Calculated properties

Crystal  System  Theory  Remark  Classical barrier to electron trapping by the defect in charge state +1, from configuration-coordinate curves [eV]
monoclinic hafnia  Ir at an interstitial site, spin state with total moment 0 μB for defect charge +1 and 1 μB for defect charge 0  HISS  one charge is never the lowest (negative U); the carrier changes its orbital on the way; from an extrapolated curve; such barriers missed their lab check, and real ones can be far lower  0.17